First-principles data

We ran VASP (mBJ) on an InP region 0.7 µm thick with a doping level of 1 × 10¹⁵ cm⁻³ and found that its breakdown voltage is 36.4 V, its log10 of the tunneling current density at breakdown is -17 A/cm², its electron ionization threshold E_th is 3.29 eV, its drift velocity of electrons at breakdown is 0.559 10⁷ cm/s and its field required for a hole-initiated impact ionization coefficient of 10⁴/cm is 0.437 MV/cm.
We ran r2SCAN+rVV10 on BeCaO2 (I-42d, tetragonal) and found that its magnetization M is 0.00 Bohr magnetons per atom.